Calculated properties

Compound	Case	Theory	Remark	Energy of the transition state relative to the gas-phase reactant [eV]
decomposition of surface-bound NH3 to surface-bound NH2 and H on Mo(321) with 7.2 coadsorbed Br atoms per nm²	lateral cell area: 1.11 nm²	optB88-vdW//rev-vdW-DF2	the same calculation in rev-vdW-DF2 missed its lab check on clean surfaces' barriers; any barrier to entering the layer is left out	-0.13
reaction RuCp2* → Ru(cyclo[CCHCHCHCH])(Cp)* + H* on Ru(10-15) precovered with 8.9 O per nm²	lateral cell area: 1.69 nm²	optB88-vdW//rev-vdW-DF2	the same calculation in rev-vdW-DF2 missed its lab check on clean surfaces' barriers; the layer has a lower arrangement that the search missed; the layer rearranges into a higher form than its reference, and a lower one may exist; the search may have missed a lower arrangement of the layer	-1.32
decomposition of adsorbed (CH3)2NNH2 to adsorbed N(CH3)2 and adsorbed NH2 on Ir(111) with 7.8 preadsorbed Cl atoms per nm²	lateral cell area: 1.03 nm²	RPBE//rev-vdW-DF2	the barrier may be too high, as the path starts above the reactants' lowest state; the saddle has no imaginary mode on a rigid slab; the layer rearranges into a higher form than its reference, and a lower one may exist; the search may have missed a lower arrangement of the layer; any barrier to entering the layer is left out	2.23
reaction Rh(acac)(CO)2* → Rh(CO)2* + acac* on Rh(211) precovered with 1.7 acac per nm²	1.78 nm² cell, acac: acetylacetonate	RPBE//rev-vdW-DF2	any barrier to entering the layer is left out	0.88